DFT results

| formula | system | theory | remark | result |
|---|---|---|---|---|
| amorphous In-Ga-Zn oxide (In:Ga:Zn = 3:1:1) | O atom (bonded to 3 In; 3.47 Å from the defect) at an O vacancy holding one H (charge +1; as H on metal; the missing O was bonded to 3 In and 1 Ga; nearest metals Ga at 2.0 Å, In at 2.3 Å, In at 2.4 Å, In at 2.5 Å and In at 2.9 Å) | r²SCAN | not checked against measurements; a learned potential made the glass; without the cell's charged background, about 0.2 eV higher per unit of positive charge; with the core hole its sign may differ | initial-state O 1s binding energy relative to the average for oxygen in the defect-free film -0.48 eV; ΔEB(O 1s, initial state) with respect to the same site in the defect-free cell 0.00 eV |
| Si-I | interstitial Mn atom, charge 0, spin 3/2, about C3v symmetry | PBEsol on HSE06 geometries | - | N↑ − N↓ summed over all Mn atoms 2.73 electrons; N↑ − N↓ summed over all Si atoms 0.27 electrons |